H transfer from NH3* to hfac* to form Hhfac* and NH2* on the Ir(211) surface, Hhfac: hexafluoroacetylacetone (enol), hfac: hexafluoroacetylacetonate / r2SCAN+rVV10//rev-vdW-DF2 (remark: not checked against measurements) / reaction energy at infinite separation of the adsorbed species: -0.30 eV
unsupported (001) nanosheet comprising 6 cationic layers of t-ZrO2 (P42/nmc), Miller indices referred to a 3.6 × 3.6 × 5.2 Å cell, 1 HCl adsorbed per 26 Å² surface cell on each side / LDA on r2SCAN+rVV10 geometries (remark: not checked against measurements; the film left that phase as it relaxed, and what it became depends on the search; sensitive to the arrangement of H) / absolute electrostatic potential energy difference between the vacuum regions on either side of the slab: 0.00 eV
monoclinic gallium sesquioxide, gallium-site magnesium next to oxygen-site carbon, lowest-energy configuration for each charge state / DFT (r2SCAN) (remark: the pair may not be bound; its two charges lie on unlike sites or axes; not checked against measurements) / acceptor level (0/-1) above Ev: 2.49 eV / pressure dependence of the (0/-1) level above EV, d(ET − EV)/dP: 20 meV/GPa / pressure dependence of the (0/-1) level depth below EC, d(EC − ET)/dP: 25 meV/GPa
H-Si(111) surface with each top Si atom singly terminated, etch step (*Si)3Si(OH) + H2O(g) + H2O(g) → (*Si)2Si(OH)2 + *SiH + H2O(g) (H2O breaking the Si-Si back bond, with a second H2O as the proton's relay), 1.15 nm² surface cell / r2SCAN+rVV10 / change in the slab's outward dipole per simulation cell on going from the unreacted surface to the saddle point: 0.20 e Å / change in outward dipole moment per cell after the reaction step and removal of any gaseous product, relative to the surface before the step: 0.00 e Å